Simulation summary

At the PBEsol+DMFT level, half-Heusler ScNiSb shows a largest lasting moment of a d shell in the paramagnet of 0.020 μB and a largest instantaneous moment of a d shell of 0.953 μB.
According to DFT (r2SCAN), barium strontium oxide (BaSr4O5) (space group No. 12) has a volume of 18.0 Å³/atom.
According to SevenNet-0 (machine-learned potential), rubidium aluminum sulfide (RbAlS2) (space group No. 40) has a bulk modulus of 15 GPa.
At the DFT-PBEsol level, calcium cadmium tin oxide (CaCdSn3O8) (space group No. 8) shows a volume of 13.7 Å³/atom.
According to hybrid DFT (HSE06), TiTa2Mn3 intermetallic (space group No. 123) has a density of states within about 0.2 eV of the Fermi level of 0.268 states/eV per atom and a largest spin moment on one atom of 0.001 μB.
According to DD-r2SCANH, B1 P1 Si2 (space group No. 122) (at 8 GPa) has a calculated band gap of 0.88 eV.
At the r2SCAN0 level, HfPbO4 (space group P-421m) (on the lattice of HfSnO4) shows a calculated band gap of 4.27 eV.
According to DFT-PBEsol, indium gallium aluminum nitride (InGaAl2N4) (space group No. 160) has a lowest optical phonon at the zone centre (negative if imaginary) of 83.88 cm⁻¹.